1. YAl3N4 [#8], Pt atom occupying an Y lattice site, ordered phase of the alloy: r2SCAN meta-GGA distance from the Pt atom to its nearest neighbour, N (charge +3) 1.89 Å, displacement of the Pt atom from the lattice site (charge +3) 0.10 Å, distance from the Pt atom to its nearest neighbour, N (charge +2) 1.94 Å, displacement of the Pt atom from the lattice site (charge +2) 0.06 Å, distance from the Pt atom to its nearest neighbour, N (charge 0) 1.99 Å, displacement of the Pt atom from the lattice site (charge 0) 0.42 Å